DFT results

Compound, Space group, Case, Theory, Result
As3Ca3Ga, Cmce, -, r²SCAN+rVV10, volume 24.9 Å³ per atom
Br3InTl2, Cmcm, -, HSE06, computed band gap 2.19 eV
BHLaOs, P4/nmm, -, r²SCAN, bulk modulus 95 GPa
CoO5PV, C2/c, -, PBEsol, volume 10.7 Å³ per atom
B6BiGeNa2, P-3m1, -, HSE06, computed band gap 0.00 eV
BaCoLa2O5, I4/mcm, -, PBE, volume 15.5 Å³ per atom
Li2NNi, P6/mmm, -, PBE, energy of formation -0.35 eV per atom
α-HfSe3Sr, -, -, HSE06, computed least direct gap 0.89 eV
AuGaHf, F-43m, -, PBE, net moment 0.00 μB per atom
BCl4I2W, Pmma, element: W, PBEsol+U+V, mean U by linear response 2.98 eV; mean V to the ligands by linear response 0.14 eV; d share of the valence-band top by PBEsol+U+V 42 %
Co15Lu2Ni2, R-3m, -, r²SCAN, volume 12.3 Å³ per atom
CrO3V, R3c, start: HSE06, G₀W₀@HSE06, band gap by G0W0 from HSE06 3.27 eV; least direct gap within one spin by G0W0 from HSE06 3.29 eV; splitting of the conduction edge between the spins by G0W0 from HSE06 0.00 eV; splitting of the valence edge between the spins by G0W0 from HSE06 0.00 eV
Li5HS2, P63/mmc, -, PBE, energy of formation -1.09 eV per atom
AcCl2O2Y, Imma, -, HSE06, computed band gap 6.26 eV
IRhTe, P63mc, -, r²SCAN+rVV10, net moment 0.00 μB per atom
ErFe2Si2, I4/mmm, spin-restricted, PBE, density 7.56 g/cm³; states at Fermi level 0.91 per eV per atom